Simulation summary

SnCdGe2O7 [C2, monoclinic], -0.8% equibiaxial strain in (001) | DFT (LDA) | electron effective mass 0.24 m_e
Hf2SrPbO6 [Fm-3m, cubic] | DFT-PBE | electron effective mass 0.37 m_e